Simulation summary

DFT-HSE06 gives a neutral vacancy on the sulfur sublattice (VS) (site 2 of 6) in HgCd₇S₆Te₂ (#156) (periodic cell with 48 atoms) a calculated highest occupied to lowest unoccupied eigenvalue gap of 0.172 eV.
DFT-PBEsol gives a neutral phosphorus antisite on the nitrogen site (PN) (site 2 of 4) in Al₅GaN₄P₂ (#156) (36 atoms per supercell, pure elements as reference) a ΔEf of 1.90 eV.
BEEF-vdW gives substitutional bismuth on the tellurium site (BiTe) (next to 3 Ti) in PtTiTe₄ (#164) (on 1 of 16 sublattice sites) (remark: doubtful) a DOS near EF (about ±0.4 eV) of 0.468 states/eV per atom.
DFT-PBEsol predicts that Bi₃Au₃Ba (0001) (#176) (d_slab = 12.0 Å) has a work function Φ of 3.75 eV.
DFT-PBEsol predicts that a neutral vacancy on the niobium sublattice (VNb) in Nb₄BaLi₃O₁₂ (#204) (40 atoms per supercell, pure elements as reference) has a ΔEf of 12.08 eV.
DFT-r2SCAN predicts that Ni₄Pd₂PtFe (#47) has a DOS near EF (about ±0.4 eV) of 0.905 states/eV per atom, a spin polarisation in the vicinity of the Fermi level of -64.65 % and a highest spin magnetic moment among all atomic sites of 3.321 μB.
DFT-r2SCAN predicts that substitutional chromium on the molybdenum site (CrMo) (next to 6 Se) in a sheet of Mo₂NbSe₄Te₂ (on 1 of 6 sublattice sites) (remark: doubtful: the cells may differ in a second way, such as a distortion that only some of them made, so their differences needn't come from the stated change) has a work function Φ of 5.36 eV.
PET-OMat-S (machine-learned potential) gives PdCoSi (100) (#129) (d_slab = 7.0 Å) a surface formation energy of 1.84 J m⁻².
DFT-PBEsol gives a neutral vacancy on the niobium sublattice (VNb) (site 2 of 3) in Mo₃Nb₅ (#123) (Nb-rich case, periodic cell with 32 atoms) a ΔEf of 3.97 eV.
DFT-r2SCAN gives Mn₂GeI₆ (#162) (remark: not the ground state; doubtful: it includes the strain energy of another functional's geometry) an enthalpy of formation of -0.82 eV/atom.
DFT-r2SCAN gives Zn₄HgMg₃Te₈ (#156) a unit-cell parameter a of 4.444 Å and a unit-cell edge length c of 29.36 Å.
DFT-PBEsol predicts that a neutral chromium antisite on the aluminum site (CrAl) in AlCrTi₄N₂ (#187) (periodic cell with 32 atoms) has a DOS near EF (about ±0.4 eV) of 0.744 states/eV per atom, a spin polarisation in the vicinity of the Fermi level of -4.25 % and a highest spin magnetic moment among all atomic sites of 2.578 μB.
v2-sregTM predicts that a (010) film of MoPt5 (about 12 Å thick, with Ir for the outermost Pt) has a DOS near EF (about ±0.2 eV) of 1.041 states/eV per atom.
PET-OMat-S (machine-learned potential) predicts that Nb₇TaN₈ (#187) has a vt (polycrystal) of 4.437 km/s and an elastic Debye temperature θD of 662.9 K.
r²SCAN+rVV10 gives Co₂RuMo₃Si₃ (112̄0) (#156) (d_slab = 7.9 Å) a work function Φ of 4.49 eV.
DFT-PBEsol gives NiCo₆Ti₅ (001) (#71) (d_slab = 17.8 Å) a work function Φ of 4.47 eV.
PET-MAD-S 1.6 (machine-learned potential) gives Al₂RhTa (#123) an elastic stiffness coefficient c44 of 124.2 GPa, a Poisson's ratio (Hill) of 0.286, a longitudinal sound speed in the polycrystalline material of 5.583 km/s, a vt (polycrystal) of 3.056 km/s and an elastic Debye temperature θD of 412.7 K.
r²SCAN+rVV10 gives a neutral O vacancy (site 2 of 3) in Ca2Cr3O8 (C2/m) (26-atom cell) a spin polarisation in the vicinity of the Fermi level of 100 %, a net spin magnetisation per cell of 14 μB and a highest spin magnetic moment among all atomic sites of 2.135 μB.
r²SCAN+SOC gives Ga substituting for Au in PdAuO2 (P63/mmc) (1 in 8) a DOS near EF (about ±0.4 eV) of 0.546 states/eV per atom.
DFT-HSE06 gives a neutral H interstitial in Pd3As (P1) (32-atom cell) a DOS near EF (about ±0.4 eV) of 0.298 states/eV per atom.
r²SCAN+rVV10 predicts that a neutral I vacancy in K2TeBr4I2 (C2/m) (36-atom cell) has a net spin magnetisation per cell of 1 μB and a highest spin magnetic moment among all atomic sites of 0.333 μB.
DFT-r2SCAN gives FeCo3Ga4 (P4/mmm) (remark: doubtful) a calculated band-gap energy of 0.00 eV.
DFT (LDA) predicts that ZnAu₂Hf (110) (#225) (d_slab = 4.6 Å) has a work function Φ of 4.30 eV.
r²SCAN+rVV10 gives substitutional iodine on the sulfur site (IS) (site 2 of 3) in copper thiophosphate (#31) (x_I = 3.12%) a calculated widest gap in the density of states around EF of 0.473 eV and a calculated highest occupied to lowest unoccupied eigenvalue gap of 0.473 eV.